- Cu₃K₂RbP₂ (No. 166): hybrid DFT (HSE06) average electron effective mass 0.41 m_e
- TiO2 (I41/amd): DFT (r2SCAN) average electron effective mass 0.97 m_e [experimental value: TiO2 (anatase, I41/amd): electron mass = 1 m_e (approximate)]
- delafossite copper(I) aluminate (No. 166): BLYP average electron effective mass 0.67 m_e
- GaAlTe₃ (No. 25), superlattice with a 2 + 2 repeat: DFT-PBEsol (remark: doubtful) average electron effective mass 0.37 m_e
- ordered Cd₀.₅Zn₀.₅S (No. 160): DFT-PBEsol average electron effective mass 0.14 m_e
- SrLaNO (R3m): DFT (r2SCAN) average electron effective mass 0.61 m_e
- Sr₂BaTeSe₂ (No. 9): vdW-DF-cx (remark: doubtful) average electron effective mass 0.35 m_e
- zircon gadolinium orthovanadate: hybrid DFT (HSE06) average electron effective mass 1.02 m_e